Calculated properties

Formula; Space group; System; Theory; Remark; Result
SrGeTeS6; P-31c, #163; -; SCAN; doubtful: it includes the strain energy of another functional's geometry; E_form -0.5 eV/atom
MgZnO2; R-3m, #166; -; DFT (LDA); -; direction-averaged hole mass mh (harmonic mean) 1.085 m_0
Ba2YInSe5; Cmc2_1, #36; +4.5% biaxial strain in the (001) plane; DFT-r2SCAN; -; average electron effective mass 0.25 m_0
ScCuOTe; Pmm2, #25; +3% biaxial strain in the (001) plane; DFT-PBEsol; -; softest optical mode frequency at q = 0 (negative if unstable) 59.76 cm⁻¹
Sn4S5Se3; R3m, #160; -2.25% uniaxial strain along [1-100]; DFT (LDA); doubtful: the gap is so narrow that the bands may be inverted; average electron effective mass 0.32 m_0
Sn4AsF4Cl; Cm, #8; at 3 GPa; DFT (LDA); -; volume 18 Å^3/atom
Ce2GdO3; P-3m1, #164; -; DFT-PBEsol; -; "stiffness matrix element C44 121.4 GPa; largest atomic spin magnetic moment 6.718 μB; νH 0.262; longitudinal wave velocity of the polycrystalline aggregate 5.535 km/s; transverse acoustic velocity vT in polycrystalline form 3.142 km/s; Debye temperature from elastic constants 425.5 K"
WMo2Si6; C222, #21; +1% biaxial strain in the (010) plane; DFT-r2SCAN; -; volume 14 Å^3/atom
Mo5B2Si T2 phase; -; -; DFT-r2SCAN; -; N(E) within ~0.4 eV of EF 0.584 states/eV per atom
Li2Pt7Pd7; Cm; +1.6% biaxial strain in the (010) plane; AM05; -; calculated bandgap 0.0 eV
Al2AsSb; P-4m2; -; SCAN; -; average electron effective mass 0.18 m_0
ScAlN2; P-3m1; +1.5% biaxial strain in the (0001) plane; DFT-PBEsol; -; εzz (z normal to the (0001) plane) -0.507 %